First-principles data

| Crystal | Space group | Method | Formation energy [eV per atom] |
|---|---|---|---|
| CaFe2Pt | Cmcm | r²SCAN | -0.30 |
| InLiMg₆O₈ | I4/mmm, no. 139 | r2SCAN+rVV10 | -2.74 |